Simulation summary

HSE06 gives an O vacancy with added 2 F near the interface of amorphous Al2O3 on amorphous InGaZn4O7 (0.2 Å into the amorphous Al2O3 from interface 1) (remark: one site in one model; a nearby site is lower; a lower state of another sort isn't counted; a lower structure may be missing; not checked against measurements) a ΔE of the passivation reaction with F$_2$ molecules as reference, E$_F$ = midgap of a-InGaZn$_4$O$_7$ (ΔE < 0 exothermic) of -5.23 eV and a reaction energy of defect + 2 HF → passivated defect + H$_2$ (negative if exothermic), Fermi level at mid-gap of amorphous InGaZn$_4$O$_7$ of 0.58 eV.
HSE06 gives an As dangling bond (backed by two Ga and one In) with added F near the interface of Al2O3 on In0.5Ga0.5As(110) (0.6 Å into the In0.5Ga0.5As from interface 1, the upper (110) face of In0.5Ga0.5As against Al2O3) (remark: one site in one model; the defect moves or rebonds away from this site; the site was built around H, so may be tight; a lower structure may be missing; the passivant doesn't stay bonded at the defect; not checked against measurements) an energy change upon passivation, with atoms supplied by or released as F$_2$ molecules and the Fermi energy at the center of the In$_{0.5}$Ga$_{0.5}$As bandgap (negative when exothermic) of -3.96 eV and a passivation reaction energy (negative if exothermic) from HF, releasing 1/2 H2 (Fermi level at mid-gap of In0.5Ga0.5As) of -1.05 eV.
HSE06 gives a regular Si-Si bond with added F near the interface of nitrided SiO2 on Si(001) (1.2 Å from interface 1 on the Si side) (remark: one site in one model; not checked against measurements) a defect passivation energy with chemical potentials set by F$_2$ molecules (Fermi energy at Si midgap, negative if exothermic) of -3.33 eV and a passivation energy with HF, releasing 1/2 H$_2$ (negative if exothermic, Fermi level at Si midgap) of -0.42 eV.
HISS gives an O vacancy with added 2 F near the interface of HfO2 on Si(001) (0.3 Å into the amorphous HfO2 from interface 1, the upper (001) face of Si against HfO2) (remark: one site in one model; the defect moves or rebonds away from this site; a nearby site is lower; not checked against measurements) a defect passivation energy with chemical potentials set by F$_2$ molecules (Fermi energy at Si midgap, negative if exothermic) of -8.68 eV and a passivation reaction energy (negative if exothermic) from 2 HF, releasing H2 (Fermi level at mid-gap of Si) of -2.60 eV.